Simulation summary

Formula, Case, Functional, Remark, Result
hydroxylated monoclinic ZrO2(-111) with 4.5 bridging OH nm⁻², "reaction [C4H9S]* + Ru(EtCp)2 → EtCp* + [C4H9S]Ru(EtCp) (Ru(EtCp)2 = bis(ethylcyclopentadienyl)ruthenium) at a full inhibitor layer of butanethiol (bound by BuSH + OH* → C4H9S* + H2O; 3.0 per nm²), 10 Pa gas pressure, 1.33 nm² cell", transition-state theory on rev-vdW-DF2//r2SCAN+rVV10, not checked against measurements; no saddle was found; the products lie above the transition state; with estimated vibrations, log10 γ (γ = reaction probability per collision) at 250 °C -29.0
bcc Mo Σ5 (001) twist grain boundary containing Ru, one impurity atom per 0.99 nm², RPBE, the same calculation in r2SCAN missed its lab check, "impurity segregation energy from substitutional solution in bulk molybdenum, energetically most favourable site (negative if bound) -1.06 eV"
CO2 adsorbed on the Al-terminated Al3Ta(110) surface, -, detailed balance with unit sticking on r2SCAN+rVV10//rev-vdW-DF2, the same calculation in rev-vdW-DF2 missed its lab check on binding energies, log10(kd/s⁻¹) for desorption at 200 °C 5.7; log10(kd/s⁻¹) for desorption at 300 °C 7.6; log10(kd/s⁻¹) for desorption at 400 °C 8.9
gas-phase ion-pair formation e⁻ + SiMe3(O2CH) → SiMe3⁺ + O2CH⁻ + e⁻, -, PBE0-D3(BJ)//ωB97X-D3(BJ), not checked against measurements, thermodynamic threshold energy at 0 K 7.99 eV
surface reaction AlH(CH3)2Cl* + RhCl2* ⟶ AlH(CH3)Cl* + Rh(CH3)Cl2* on the Al/Rh-terminated RhAl(110) slab, -, optB88-vdW//rev-vdW-DF2, this method puts whole depositions too far uphill; a bond is so stretched that an adsorbate may be little more than its pieces, "reaction energy relative to isolated adsorbed species, without coadsorbate interactions 0.07 eV"
second transition state in the aqueous cleavage of the Si-N bond of Si(NH2)F2-NHSiH3 (a cluster model of silicon nitride) by HF with H3O⁺, "3 further explicit waters, etchant at 1 mol/L, its parts already together, associative path; at this point: 3 H transfers", B3LYP-D4/C-PCM, -, distance between the central Si and the leaving N 1.720 Å; imaginary frequency (absolute value) 251 cm^-1
tetragonal polymorph of Hf0.5Zr0.5O2 (P42/nmc), "epitaxially strained to the (101) plane of the polar phase at +2% biaxial strain, in its own lowest-energy orientation, single Hf16Zr16O64 SQS", r2SCAN meta-GGA, "not checked against measurements; the tetragonal cell is distorted, and is tetragonal only on average", tr(ε∞)/3 4.86
SiH2* → SiH* + H* on the Sc/Si-terminated ScSi(010) surface (lattice constants c < a < b), -, harmonic transition-state theory on r2SCAN+rVV10//rev-vdW-DF2, "the same calculation in rev-vdW-DF2 missed its lab check on barriers; the program warned about an electronic state; the barrier may be too low, as DFT didn't follow the whole path", log10(kf/s⁻¹) at 200 °C 11.0; log10(kf/s⁻¹) at 300 °C 11.4; log10(kf/s⁻¹) at 400 °C 11.7; log10 of the reverse reaction rate per site in s⁻¹ at unit coverages and 300 °C 6.7
amorphous In-Ga-Zn-O (In:Ga:Zn = 3:1:1), "In atom (neighbours O at 2.06, 2.09, 2.29 and 2.30 Å; H at 1.79 Å; nearest metal Zn at 3.14 Å; 1.79 Å from the defect) at an O vacancy holding one H (charge 0; as H on metal; the missing O was bonded to 4 In; nearest metals In at 2.1 Å, In at 2.1 Å, In at 2.6 Å, In at 2.6 Å and In at 2.9 Å)", HSE06 on r2SCAN geometries, a learned potential made the glass; it may ionize in a larger cell; this form is never the stable one in HSE06, atomic s spin population ρs in the PAW sphere 0.019 electrons; atomic p spin population (PAW sphere) 0.015 electrons; local d spin magnetization in the PAW sphere 0.002 electrons
GaN (gallium nitride), "gallium–nitrogen divacancy (V_Ga–V_N), net spin moment: 2 μB for charge +2, 1 μB for charge +1", HSE06 hybrid DFT, such energies were too low in their lab check, "classical (Franck-Condon) emission energy for radiative electron capture at charge +2 1.86 eV; vertical photoionisation energy for electron release from charge state +1 2.92 eV; Eem^vert (h⁺ capture, initial q = +1) 0.29 eV; vertical photoionization energy for hole emission from charge state +2 1.36 eV"
the gas-phase dissociation Ru(chd)(CO) → Ru(chd) + CO, "chd: 1,3-cyclohexadiene", B2GP-PLYP-D3(BJ)//ωB97X-D3(BJ), not checked against measurements, bond dissociation energy (BDE) at 0 K 2.52 eV
"a stack of MoSe2, WSe2 and WSe2 (bottom to top) in AbA BcB CaC stacking", "sites lettered from the bottom, anions in capitals, strained to a common lattice", HSE06 on r2SCAN+rVV10 geometries, not checked against measurements, Ev(Γ) vs. top-surface vacuum level -5.359 eV; proportion of the valence-band-edge state localised in layer 1 from the bottom 11 %; proportion of the valence-band-edge state localised in layer 2 from the bottom 59 %; proportion of the valence-band-edge state localised in layer 3 from the bottom 30 %; E_CBM(K) − E_vac (top side) -3.869 eV; fraction of the CBM probability density in layer 1 from the bottom 100 %